transition-state theory on optB88-vdW//r2SCAN+rVV10 gives the reaction Ru(EtCp)2 → C14H17Ru* + H* (by C-H scission, and then H2O leaves to the gas; Ru(EtCp)2 = bis(ethylcyclopentadienyl)ruthenium) at a full inhibitor layer of bis(dimethylamino)dimethylsilane (bound by SiMe2(NMe2)2 + H* → SiC4H12N* + C2H7N; 1.4 per nm²), less one molecule per cell, on Cu<sub>2</sub>O(100) surface bearing 5.6 bridging OH groups per nm², representing the native oxide of copper (in-plane cell area 1.43 nm², pressure of the gas 10 Pa) (remark: not checked against measurements; with estimated vibrations) an Arrhenius activation energy of the surface reaction starting from the adsorbed state at 250 °C of 1.59 eV, a base-10 logarithm of the unimolecular rate constant from the adsorbed state in s⁻¹ at 250 °C of -1.7, a base-10 logarithm of the reverse rate coefficient in s⁻¹ at 250 °C of 11.0 and a log10 of the reactive sticking coefficient at 250 °C of -7.2.
PBE0-D3(BJ)//ωB97X-D3(BJ) predicts that the gas-phase electron–ScH<sub>2</sub> collision process yielding the ScH⁺ fragment ion, a neutral H atom and 2 free electrons (remark: not checked against measurements) has a 0 K thermochemical threshold energy of 8.95 eV.
DD-RSH-CAM predicts that substitutional carbon on the aluminum site (C<sub>Al</sub>) in rhombohedral lanthanum aluminate (remark: r2SCAN misplaces the host's 4f levels; a charge may not be stable; the host's gap may be too wide; this method missed its lab check) has a donor level (0/+) above E<sub>v</sub> of 5.08 eV, a donor level (0/+) below E<sub>c</sub> of 1.31 eV, an acceptor level (-/0) above E<sub>v</sub> of 5.12 eV and an acceptor level (-/0) below E<sub>c</sub> of 1.27 eV.
B2GP-PLYP-D3(BJ)//ωB97X-D3(BJ) gives the gas-phase dissociative electron attachment e⁻ + BH2(NMe3) → BH2⁻ + NMe3 (remark: not checked against measurements; a ground state's spin is unsure) a 0 K thermochemical threshold energy of 1.47 eV.